DFT results

compound	symmetry	method	formation energy from the elements [eV/atom]
Mo2PtNiSi2	F-43m, No. 216	r2SCAN meta-GGA	-0.03
ordered Sn2.5Si0.5C2	Cm, No. 8	r2SCAN meta-GGA	0.70